Compound; Symmetry; Theory; Result
AgInP2Se6; R3; r²SCAN+rVV10; "separation ΔE between the top valence band and the next lower band at the hole band edge 0.40 eV; minimum CB to CB+1 separation ΔE_min around the CBM 1.05 eV; minimum energy spacing between the highest and second-highest valence bands near the band edge 0.16 eV; average in-plane hole effective mass 0.82 m_e"
NaLiZnO2; C2/m; DFT-r2SCAN; "separation ΔE between the top valence band and the next lower band at the hole band edge 0.13 eV; minimum CB to CB+1 separation ΔE_min around the CBM 3.26 eV; minimum energy spacing between the highest and second-highest valence bands near the band edge 0.05 eV; energy separation between the CBM and the opposite-spin conduction band edge 0.00 eV; abs(Ev↑ − Ev↓) 0.00 eV"